Computed values

According to PET-OMat-S+D3(BJ) (machine-learned potential), CdZnO2 [P3m1] (-2% uniaxial strain along [0001]) has an atomic volume of 14.2 Å3/atom.